First-principles data

LaRuIrGa2 (I-4m2) by DFT (PBEsol) -> V/N 18 Å³ per atom
Fe2Pd3Ni(100) slab (C2/m), 11.8 Å film by BEEF-vdW -> work function φ 4.5 eV
CuFeI4 (C2), manganese dopant on an iron site (Mn_Fe), 1 in 6 by BEEF-vdW -> total spin moment ms of the cell 0.998 Bohr magnetons, maximum local spin moment 4.090 Bohr magnetons
BeZn2STe2 (P6_3mc) by HSE12+SOC -> calculated minimum direct energy gap 1.444 eV